Computed values

Formula & Space group & System & Method & net spin moment [Bohr magnetons per atom] \\
\hline
TiTe3 & P4/mmm & +2% biaxial strain in the (110) plane & vdW-DF2 & 0.5 \\